{"compound": "α-cristobalite SiO2(101) at a hydroxyl coverage of 4.9 nm⁻² (one OH per silanol Si)", "system": "reaction O-H* + GeMe4 → O-GeMe3* + CH4 (first ligand exchange), 1.63 nm² cell", "method": "r²SCAN+rVV10", "remark": "so low a frequency is only rough", "lower bound on the transition state's imaginary frequency [cm-1]": 116}